| Crystal | Case | Method | Remark | ¹¹⁵In NMR quadrupolar coupling parameter C_Q [MHz] |
|---|---|---|---|---|
| amorphous oxide with a metal composition of In:Ga:Zn = 3:1:2 | In atom (bonded to 6 O; 3.30 Å from the defect) at interstitial H (charge +1; as a hydroxyl; nearest metals Zn at 2.3 Å, Zn at 2.5 Å, Zn at 2.8 Å, Ga at 3.1 Å and Zn at 3.1 Å) | HSE06 on r2SCAN geometries | such values missed their lab check, which had only other elements; a learned potential made the glass; the sign means little, as η is near 1 | 66 |